With DFT-PBEsol, we obtain for Li2TaNbO6 in R-3 a lattice constant a of 5.166 Å, a lattice constant c of 13.73 Å, a density of 6.025 g/cm³, a mean distance to the nearest neighbour of 1.982 Å, a shortest distance from Ta to its first shell of neighbours of 1.984 Å and a longest distance from Ta to its first shell of neighbours of 1.984 Å.